With DFT-PBEsol, we obtain for a two-dimensional crystal of Bi3SbO2S4 an alloy formation energy referenced to the corresponding Sb2OS2 and Bi2OS2 sheets of -17.98 meV per atom.

With PBEsol+D3(BJ), we obtain for a two-dimensional crystal of BiSb3O2S4 (remark: doubtful: it includes the strain energy of another functional's geometry) an alloy formation energy referenced to the corresponding Sb2OS2 and Bi2OS2 sheets of 19.07 meV per atom.